Task: estimate the rev-vdW-DF2 result for the band of the O-H stretch of hydrogen-bonded OH bonded to Si (one mode per cell) at the reacting site before the step Y-O-H* + HfCl4 → Y-O-HfCl3* + HCl (earlier: YCp3 binds at O-H and loses Cp as CpH, then H2O replaces the grafted group's Cp with OH, releasing CpH (twice)) on (101) surface of α-cristobalite SiO2 with 4.9 Q³ silanols/nm² (computational cell 1.6 nm² in area) (remark: such values missed their lab check in r2SCAN+rVV10; one OH had gained or lost an atom beforehand, which the equation doesn't show).
Answer: harmonic frequency ω 3490 cm-1

Task: estimate the rev-vdW-DF2 result for the band of the antisymmetric Si-Cl stretch of Cl bonded to Si (2 modes per cell) at the reacting site after the step SiCl4(g) → SiCl3* + Cl* (at two bonded surface atoms (bare Si and bare Si)) on Si(110) slab with H atoms on the remaining surface sites (computational cell 1.3 nm² in area) (remark: the product may have lower forms).
Answer: harmonic freq. (intensity-weighted avg.) 540 cm-1